DFT-r2SCAN predicts that Hf2TaFe3 (P4/mmm) has a magnetic moment per atom of 0.00 μB/atom.

DFT-r2SCAN gives SrMgHgF6 (P-31c) a ΔE_hull of 61 meV atom⁻¹, a cohesive energy of the solid of 4.20 eV atom⁻¹, a crystal density of 5.10 g/cc and a formation energy E_f calculated with spin–orbit coupling (SOC) of -3.162 eV atom⁻¹.

DFT-r2SCAN gives La3NiRh2Sn3 (P-62m) a shear modulus of 40.4 GPa, a Young's modulus E of 106 GPa, a Poisson's ratio ν of 0.31, a crystal density of 8.45 g/cc, a bulk modulus under hydrostatic loading of 95.2 GPa and an elastic anisotropy (universal index) of 0.10.

r2SCAN+rVV10 gives NaBa3US6 (R-3c) a Ba NQCC (absolute value) of 35.3 MHz, a highest pure quadrupole resonance frequency of barium of 19.1 MHz, an electric field gradient Vzz at S of -0.85 ×10²¹ V/m², a S-site field-gradient asymmetry parameter of 0.95, a S NQCC (absolute value) of 1.42 MHz and a highest pure quadrupole resonance frequency of sulfur of 0.813 MHz.